Computed values

formula	system	theory	Nb-Br distance at the transition state (a bond that the reaction forms) [Å]	lower bound on the transition state's imaginary frequency [cm-1]
Nb(110) with 0.8 Br per nm² on its terrace	etch step *NbBr2 + *Br → NbBr3(g) (the Nb is an adatom, and takes Br from the terrace), 1.23 nm² cell	r2SCAN+rVV10	3.07	53